Computed values

Within B3LYP-D4/C-PCM, transition state 1 in the aqueous-phase Zr–O scission of the ZrO<sub>2</sub> model cluster Zr(OH)<sub>2</sub>F-OZr(OH)<sub>3</sub> by HF (3 further explicit waters, etchant at 1 mol/L, a path on which the metal first binds the new group; at this point: Zr-F forms and H transfer) is found to have a Zr–O(leaving group) distance of 2.346 Å, an imag. freq. (abs. value) of 148 1/cm, a Zr-F distance (forming bond) of 2.572 Å and an angle of the bond being formed to the leaving-group bond of 56 degrees.